Simulation summary

HgGaPaO5 in #15
functional: r2SCAN meta-GGA
field gradient Vzz (Hg): -42.9 ×10²¹ V/m²
field gradient's asymmetry (Hg): 0.86
quadrupole coupling size (Hg): 401 MHz
highest NQR line (Hg): 224 MHz

MgPd3Au2 in #65
functional: r2SCAN meta-GGA
field gradient Vzz (Au): -6.62 ×10²¹ V/m²
field gradient's asymmetry (Au): 0.35

La3SbN in #65
functional: r²SCAN+rVV10
field gradient Vzz (Sb): -2.84 ×10²¹ V/m²
field gradient's asymmetry (Sb): 0.73
quadrupole coupling size (Sb): 37.3 MHz
highest NQR line (Sb): 10.3 MHz
field gradient Vzz (N): -1.07 ×10²¹ V/m²
field gradient's asymmetry (N): 0.15

La3IrAg2 in Cmmm
functional: r2SCAN meta-GGA
field gradient Vzz (Ir): -6.87 ×10²¹ V/m²
field gradient's asymmetry (Ir): 0.66
quadrupole coupling size (Ir): 136 MHz
highest NQR line (Ir): 72.5 MHz

CaIrGa in Pnma
functional: r2SCAN meta-GGA
field gradient Vzz (Ir): 11.4 ×10²¹ V/m²
field gradient's asymmetry (Ir): 0.62

C12H8Br2N2O2Os in Pc
functional: r²SCAN+rVV10
field gradient Vzz (Os): 39.2 ×10²¹ V/m²
field gradient's asymmetry (Os): 0.04
quadrupole coupling size (Os): 815 MHz
highest NQR line (Os): 407 MHz

CsCuHgCl4 in #11
functional: r²SCAN+rVV10
field gradient Vzz (Hg): -33.6 ×10²¹ V/m²
field gradient's asymmetry (Hg): 0.02
quadrupole coupling size (Hg): 314 MHz
highest NQR line (Hg): 157 MHz

Tl2HgHfCl6 in #146
functional: r²SCAN+rVV10
field gradient Vzz (Hg): -1.16 ×10²¹ V/m²
field gradient's asymmetry (Hg): 0.00
quadrupole coupling size (Hg): 10.9 MHz
highest NQR line (Hg): 5.43 MHz
field gradient Vzz (Hf): -1.17 ×10²¹ V/m²

SrLaIr4Ge4 in P4/mmm
functional: r2SCAN meta-GGA
field gradient Vzz (Ir): -1.87 ×10²¹ V/m²
field gradient's asymmetry (Ir): 0.54
quadrupole coupling size (Ir): 36.9 MHz
highest NQR line (Ir): 19.3 MHz

Ca4AuSn8 in Pmm2
functional: r2SCAN meta-GGA
field gradient Vzz (Au): -3.34 ×10²¹ V/m²
field gradient's asymmetry (Au): 0.26
quadrupole coupling size (Au): 44.2 MHz
highest NQR line (Au): 22.3 MHz

Ni2AuSn2Sb2 in #166
functional: r2SCAN meta-GGA
field gradient Vzz (Au): -16.4 ×10²¹ V/m²
field gradient's asymmetry (Au): 0.00

BiPdIrO6 in #102
functional: r2SCAN meta-GGA
field gradient Vzz (Ir): 22.5 ×10²¹ V/m²
field gradient's asymmetry (Ir): 0.83